Simulation summary

When a Hf atom (bonded to 6 O at 2.00 to 2.23 Å; 0.1 Å into the amorphous HfO2 from the interface) in a stack of amorphous HfO$_{2}$ on an amorphous In$_{3}$GaZn$_{2}$O$_{8}$ substrate is calculated with HSE06 (remark: one small model of the interface), the intrinsic-atomic-orbital (IAO) charge of Hf (ground state) is 1.52 e.
We ran binary-encounter-Bethe (BEB) theory on Hartree-Fock orbitals with an ωB97M-V threshold on gaseous Ir(CO)(NH3) (name: ammine(carbonyl)iridium) (remark: not checked against measurements; Hartree-Fock's electronic state may differ from DFT's) and found that its total electron-impact ionization cross section at 50 eV is 12.0 Å², its total electron-impact ionization cross section at 70 eV is 12.6 Å², its total electron-impact ionization cross section at 100 eV is 12.4 Å², its total electron-impact ionization cross section at 200 eV is 10.0 Å², its total electron-impact ionization cross section at 500 eV is 6.03 Å² and its total electron-impact ionization cross section at 1000 eV is 3.69 Å².
When the aqueous cleavage of the Ga-O bond of Ga(OH)2(H2O)-OIn(OH)2(H2O) (a cluster model of an oxide of In, Ga, Zn or Sn, such as IGZO or ITO) by HF2⁻ (3 further explicit waters, etchant at 1 mol/L, a path on which the metal first binds the new group) is calculated with ωB97M-V/SMD//B3LYP-D4 (remark: this method missed its lab check; no saddle was found, so a constrained structure stands in for it; includes the metal's uptake of water; the metal may hold too few waters; forms with a further bridge, which can be much lower, were left out), the electronic energy of the third transition state relative to the separated reactants (Ga-O breaks) is -108.9 kJ/mol.
We ran transition-state theory on PBE0-D3(BJ) on the gas-phase reaction VOCl3 + HF → VOFCl2 + HCl (remark: not checked against measurements; the barrier from the reactants' complex may be much higher) and found that its log10 of the rate per molecule in s⁻¹ under 100 Pa of the co-reactant (200 °C) is -1.9, its log10 of the rate per molecule in s⁻¹ under 100 Pa of the co-reactant (300 °C) is -1.0 and its log10 of the rate per molecule in s⁻¹ under 100 Pa of the co-reactant (400 °C) is -0.4.